Calculated properties

With r2SCAN+rVV10 with HSE06 band edges, we obtain for Cu replacing Ge in triclinic Ge4SeS3 (No. 2) (ordered alloy, 2i site coordinated by 2 S and 1 Se, mean distance 2.48 Å) (remark: this method missed its lab check on levels) a no-phonon line energy for hole trapping by the defect in charge state -3 of 1.08 eV, a reorganization energy for hole capture by the q = -3 defect of 0.26 eV, a mean phonon energy Eph for capture of a hole by the -3 charge state of 17 meV, a lower bound on the Huang–Rhys factor S for hole capture in charge state -3 of 15.7, a classical energy barrier for hole capture by multiphonon emission at charge -3 of 0.66 eV and a full width at half maximum of the emission band at room temperature for hole capture at charge -3 of 0.28 eV. With DFT-HSE06, we obtain for Sb replacing Se in cubic MgZn3Se4 (No. 215) (ordered alloy) (remark: not checked against measurements) a ZPL (e⁻ capture at q = 0) of 1.33 eV, a dFC (electron capture, initial charge state 0) of 0.48 eV, a ⟨ħω⟩ (e⁻ capture, initial q = 0) of 27 meV, a HR factor S, lower limit (e⁻ capture, charge state 0) of 18.1, a classical barrier for nonradiative electron capture in the 0 charge state of 0.37 eV and a PL peak position for radiative electron capture by the 0 charge state of 0.85 eV.